DFT results

Q: What does HSE06 give for tetragonal Ni6InSb in P4/mmm?
A: The density of states within about 0.2 eV of the Fermi level is 0.413 states/eV per atom.

Task: estimate the SevenNet-l3i5 (machine-learned potential) result for cubic Cu3NiTe4 in P-43m.
Answer: volume 23.3 Å³/atom